DFT results

compound	space group	case	method	result
FeCo2Ga	Fm-3m	-	LDA	lowest optical phonon frequency at Γ (imaginary shown as negative) 224.4 cm^-1
Ca2PtSe	#166	-	PET-OMat-S+D3(BJ) (machine-learned potential)	lowest optical phonon frequency at Γ (imaginary shown as negative) 91.64 cm^-1; directionally averaged lattice thermal conductivity κ_L at 300 K 2.417 W/mK; lattice thermal conductivity perpendicular to the c axis at 300 K 2.217 W/mK; c-axis lattice thermal conductivity at 300 K 2.816 W/mK; average κ_L at 300 K (isotopically pure) 2.438 W/mK
Ca3BN3	#123	-	PET-MAD-S 1.6 (machine-learned potential)	lowest optical phonon frequency at Γ (imaginary shown as negative) 117.2 cm^-1
Sn2AsS	#166	under uniaxial strain of -2.4% in the [11-20] direction	r²SCAN	lowest optical phonon frequency at Γ (imaginary shown as negative) -43.27 cm^-1